Computed values

| Compound | Space group | Theory | Formation energy per atom [eV atom⁻¹] |
|---|---|---|---|
| KAgUTe3 | Cmcm, No. 63 | r²SCAN+rVV10 | -0.94 |
| K3GaS3 | P2_1/c, No. 14 | r²SCAN+rVV10 | -1.33 |
| K6CdPb8 | C2/m, No. 12 | r2SCAN | -0.32 |
| Cu4AgAu | F-43m, No. 216 | r2SCAN | 0.03 |
| LaInBi3 | P2_1/m, No. 11 | r²SCAN+rVV10 | -0.43 |
| Zr5Sn3Se | P63/mcm | r2SCAN | -0.89 |
| CrBr2·2H2O | C2/m, No. 12 | r²SCAN+U+rVV10 | -1.07 |
| YbPdF6 | R-3 | r2SCAN | -2.72 |